When an isolated [110] wire in vacuum, 1.02 nm in diameter, of NTa (Fm-3m, cubic) (modeled as a periodic Ta12N12 cell of 24 atoms) is calculated with PBEsol on rescaled r2SCAN geometries, the largest atomic magnetic moment is 0.35 μB, the lowest atomic magnetic moment (negative if opposed to the largest) is -0.02 μB and the net sum of the atomic magnetic moments (per 24-atom cell) is 0.68 μB.

We ran RPBE on rescaled r2SCAN geometries on a free-standing (111) slab, 0.39 nm thick, of HfN (Fm-3m, cubic) (3 atomic layers, symmetric Hf termination) and found that its largest atomic magnetic moment is 0.24 μB, its lowest atomic magnetic moment (negative if opposed to the largest) is 0.00 μB and its net sum of the atomic magnetic moments (per 3-atom cell) is 0.48 μB.

When brittle cleavage on a (111) plane containing an interstitial oxygen layer in Rh (Fm-3m, cubic) (4.0 O atoms/nm² (1 per 4 primitive surface cells), charge-neutral supercell, cleaved between atomic layers 2.19 Å apart) is calculated with r2SCAN (remark: r2SCAN probably overstates the clean faces' magnetism), the largest atomic magnetic moment (at a rigid opening of 1.4 Å) is 0.60 μB, the largest atomic magnetic moment (at a rigid opening of 2.2 Å) is 0.65 μB and the largest atomic magnetic moment (rigidly separated, far apart) is 0.66 μB.

We ran RPBE on rescaled r2SCAN geometries on an isolated [010] wire in vacuum, 1.05 nm in diameter, of IrSi (Pnma, orthorhombic) (modeled as a periodic Ir10Si10 cell of 20 atoms) (remark: functionals differ widely on its moments; its moments gain little, and may vanish with more k-points) and found that its largest atomic magnetic moment is 0.00 μB.